Crystal & Symmetry & Case & Theory & Remark & Surface formation energy [J/m²] \\
\hline
(11-20)-oriented AlCoLa2O6 surface & R-3, no. 148 & spin-unpolarized & r2SCAN & - & 1.55 \\
rhombohedral K2Sn2O3 & R-3m & (10-17) surface & r2SCAN & - & 0.44 \\
(010)-oriented NiSc2Ge6 surface & Cmmm, no. 65 & spin-unpolarized & r2SCAN & - & 1.17 \\
(10-10)-oriented ordered Cs0.25K0.75 surface & P63/mmc, no. 194 & - & r2SCAN & perhaps lowered by a distortion & 0.10 \\
(11-23)-oriented AlCoFe3Si3 surface & R3, no. 146 & - & r2SCAN & - & 2.08 \\
HfSe & I41md & (102) surface & r2SCAN+rVV10 & - & 1.78 \\
(112)-oriented Zr5Sr2N8 surface & C2/m, no. 12 & - & r2SCAN & - & 0.98 \\
(211)-oriented Ga3Hf4 surface & I-43d, no. 220 & - & r2SCAN & - & 1.99 \\
CuCrO4 & P-1 & (001) surface & r2SCAN+U+rVV10 & - & 0.23 \\
VIr2N & R3m & (0001) surface & r2SCAN & - & 1.90 \\
(111)-oriented Ta8Ir8Sr3Ba12KO48 surface & F-43m, no. 216 & - & PBEsol & - & 1.49 \\
Cu2Ta4O11 & C2/c & (10-1) surface & r2SCAN & - & 1.02 \\
(20-21)-oriented Os2Re6HfScHo2 surface & P3m1, no. 156 & - & r2SCAN & - & 2.67 \\
(100)-oriented SnGe3Se8O24 surface & P21/c, no. 14 & - & r2SCAN+rVV10 & - & 0.95 \\
Cs13NaMgGe16 & P21/c & (100) surface & r2SCAN & may be polar & 0.31 \\
(10-10)-oriented W3TaHf2 surface & P-3m1, no. 164 & - & r2SCAN & - & 2.73 \\